DFT results

| Formula | Space group | System | Method | Remark | Result |
|---|---|---|---|---|---|
| Rh | Fm-3m | freestanding 0.76 nm (100) film, 4 atomic layers | PBEsol on rescaled r²SCAN geometries | not checked against measurements | excess energy over the bulk crystal (0 K) 0.642 eV/atom; excess energy per nominal surface area (0 K) 2.88 J/m² |
| antipolar Pbca phase of ZrO2 with Ca substituted on 3.12% of the cation sites and 1.56% of the O sites vacant for charge compensation | - | clamped to the polar phase's (111) plane at 0% biaxial strain, in its own lowest orientation, one quasi-random Zr31CaO63 cell | DFT (LDA) | not checked against measurements | shortest edge of the pseudocubic cell 5.003 Å; middle edge of the pseudocubic cell 5.052 Å; longest edge of the pseudocubic cell 5.218 Å |